At the DFT (PBEsol) level, ClCsF [I4/mmm] (remark: doubtful) shows a hole mass (harmonic mean over directions) of 4.385 m_e.
At the DFT (r2SCAN) level, a (11-20)-oriented surface of Al3AsGaN3 [P3m1] (4.9 Å slab) shows an ionization potential of 5.00 eV.
According to DFT (r2SCAN), As incorporated on the Se sublattice in SeSn4Te3 [P2/c] (substituted fraction x = 1/4) (remark: doubtful: the cells may differ in a second way, such as a distortion that only some of them made, so their differences needn't come from the stated change) has a substitution energy of 0.47 eV.
At the DFT (r2SCAN) level, a neutral Fe monovacancy in FeTa4Zn [P4/mcc] (calculated in a cell of 24 atoms) shows a mean outward shift of the defect site's first shell of neighbours of -0.048 Å and a largest shift of a host atom of 0.076 Å.
According to hybrid DFT (HSE06), Pt incorporated on the Pd sublattice in Pd2Sn3Y3 [P31m] (substituted fraction x = 1/6) has a density of states within about 0.4 eV of the Fermi level of 0.394 states/eV per atom.
At the DFT (r2SCAN) level, a (110)-oriented surface of Ge4MnSe5 [I4] (12.3 Å slab) shows a magnetic moment of 0.50 μB/atom.
According to hybrid DFT (HSE06), SrAg2GeSi [I4mm] has a density of states within about 0.2 eV of the Fermi level of 0.255 states/eV per atom.
At the hybrid DFT (HSE06) level, a neutral Au monovacancy (site 2 of 2) in Au2Ba6PPt [R3] (calculated in a cell of 40 atoms) shows a density of states within about 0.4 eV of the Fermi level of 0.645 states/eV per atom.
According to r2SCAN+D3(BJ)-ATM, a neutral H monovacancy (site 1 of 3) in H3ILiN [P21] (calculated in a cell of 24 atoms) has a computed widest gap near the Fermi level of 2.714 eV and a computed gap between filled and empty levels of 1.760 eV.
At the r2SCAN+rVV10 level, F6Mn2Sr [P-31m] (remark: doubtful) shows a hole mass (harmonic mean over directions) of 5.749 m_e.
At the DFT (PBEsol) level, Zr2FePtAs2 [I-42d] shows a formation energy of -0.89 eV/atom.
According to hybrid DFT (HSE06), a (100)-oriented surface of BiIO2Ra [Cmcm] (6.2 Å slab) has a computed band gap of 3.56 eV.